Calculated properties

formula & symmetry & case & theory & remark & result & experimental value \\
\hline
CuRbTe3 & C2/c, No. 15 & Pd(Cu) defect, site fraction 1/6 & PBEsol & - & mean density of states in a window of roughly ±0.4 eV centred on EF 0.401 states/eV per atom & - \\
MoK2O2S2 & C2/c, No. 15 & Sb(S) defect, site fraction 1/8 & r²SCAN & doubtful: the moment doesn't fit the electron count, so bands are partly filled on this k-mesh & total magnetic moment per cell 0.509 Bohr magnetons; highest spin moment of any atom 0.144 Bohr magnetons & - \\
Cu5NiRu2(11-20) surface & P3m1, No. 156 & film thickness 5.1 Å & PBEsol & - & surface energy per unit area 2.3 J m⁻² & - \\
YKSiSe4 & P21, No. 4 & - & MACE-MPA-0 (machine-learned potential) & - & Voigt–Reuss–Hill shear modulus 12.30 GPa; aggregate Young's modulus Y (VRH) 31.15 GPa; highest Gamma-point phonon wavenumber of the calculated cell 428.4 cm⁻¹; Voigt-Reuss-Hill Poisson ratio ν_VRH 0.266; polycrystalline P-wave velocity 3.173 km s⁻¹; polycrystalline transverse sound velocity 1.791 km s⁻¹ & - \\
HgNaKTe2 & I-4m2, No. 119 & - & r²SCAN & - & a 4.692 Å; lattice constant c 15.29 Å & - \\
AlTa8 & C2/m, No. 12 & - & PET-MAD-S 1.6 (machine-learned potential) & - & cell volume per atom 18 Å³/atom & - \\
Al3IrFe2(101) surface & P4/mmm, No. 123 & film thickness 11.0 Å & PBEsol & - & net magnetic moment μ 0.3 μ_B/atom & - \\
HgCd5S2Se4 & P3, No. 143 & Ag(Cd) defect (next to 1 S and 3 Se), site fraction 1/15 & HSE06 & doubtful & total magnetic moment per cell 1 Bohr magnetons & - \\
Ga2Sr5(001) surface & C2/c, No. 15 & film thickness 8.1 Å & r²SCAN+D3(BJ) & - & vacuum work function 2.7 eV & - \\
Zn3Ca2Sr2 & R-3m, No. 166 & - & r²SCAN & - & mean density of states in a window of roughly ±0.2 eV centred on EF 0.682 states/eV per atom & - \\
ordered Hg0.2Zn0.8S0.6Te0.4 & R3m, No. 160 & - & PBEsol & - & wavenumber of the lowest-lying optical phonon at the Brillouin zone centre (negative if imaginary) 25.66 cm⁻¹ & - \\
Al5P2As2Sb & Cm & Te substituting for P (site 1 of 2), 1 in 10 & optB86b-vdW & doubtful: it includes the strain energy of another functional's geometry & energy of substitution 1.4 eV & - \\
AlGa5P5As & P1, No. 1 & S(P) defect (site 4 of 5), site fraction 1/10 & vdW-DF3-opt1 & - & calculated energy separation between the highest filled and lowest empty states 0.000 eV & - \\
GaIn2Sr4(10-11) surface & R-3m, No. 166 & film thickness 9.5 Å & BEEF-vdW & - & vacuum work function 2.9 eV & - \\
WMoS4 & Cm & sheet, 2 layers & LDA & doubtful & ionization energy 5.6 eV & - \\
Ga2PdPt3Y2 & P3m1, No. 156 & Ga(Pd)^{×} defect, 32-site supercell & PBEsol & - & mean density of states in a window of roughly ±0.4 eV centred on EF 0.465 states/eV per atom & - \\
NiCoMo2Si2 & R3m, No. 160 & Zn(Si) defect (4-fold site), site fraction 1/8 & HSE06 & doubtful: it includes the strain energy of another functional's geometry & energy of substitution 0.8 eV & - \\
ZnCd2Mg3Te6 & P-4m2, No. 115 & V(Cd)^{×} defect, 48-site supercell & HSE06 & - & calculated energy separation between the highest filled and lowest empty states 0.000 eV & - \\
AuCaSr2 & Cmcm, No. 63 & - & vdW-DF-cx & - & mean density of states in a window of roughly ±0.4 eV centred on EF 0.894 states/eV per atom & - \\
Ag2Al2Se3Te & C2 & Co substituting for Al, 25% Co & SCAN & - & total magnetic moment per cell 2 Bohr magnetons; highest spin moment of any atom 2.214 Bohr magnetons & - \\
Ge2Te3 & - & Al substituting for Ge (4-fold site) in a sheet, 25% Al & PBEsol & - & mean density of states in a window of roughly ±0.4 eV centred on EF 0.498 states/eV per atom & - \\
GaTe & R-3m, No. 166 & sheet, 3 ML & r²SCAN & - & ionization energy 4.9 eV & GaTe (C2/m): ionisation energy 4.95 eV \\
Sn2SrTe3(110) surface & Pmc21, No. 26 & film thickness 4.0 Å & HSE06 & - & ionization energy 5.2 eV & - \\
Hf6N5(110) surface & C2/m, No. 12 & film thickness 13.7 Å & PBEsol & - & calculated band gap Eg 0.0 eV & - \\